crystal & system & theory & remark & result \\
\hline
low quartz (SiO2) & C–Li defect pair (C_Si–Li_i), energetically preferred configuration in each charge state & HSE06 & the supercell may bias an open shell's anisotropy; not checked against measurements & change in defect formation energy at -1.5% volumetric strain under hydrostatic deformation, charge state 0 2 meV; change in defect formation energy at +1.5% volumetric strain under hydrostatic deformation, charge state 0 -1 meV; formation energy at -2% (001) biaxial strain relative to the unstrained crystal, q = 0 51 meV; formation energy at +2% (001) biaxial strain relative to the unstrained crystal, q = 0 -49 meV; strain-induced shift in formation energy for the lowest-energy defect orientation, uniaxial stress along [100], -1% strain, q = 0 -11 meV; strain-induced shift in formation energy for the lowest-energy defect orientation, uniaxial stress along [100], +1% strain, q = 0 -53 meV \\
added argon atom in amorphous Ti35Si22N43 & zero-point energy omitted, average of the model structures & PBEsol on rescaled r²SCAN geometries & not checked against measurements; a most stable site has a host atom moved to another place, and a lower one may have been missed; a learned potential made the glass & solution energy of argon at the most stable site per atom, w.r.t. Ar gas 1.87 eV \\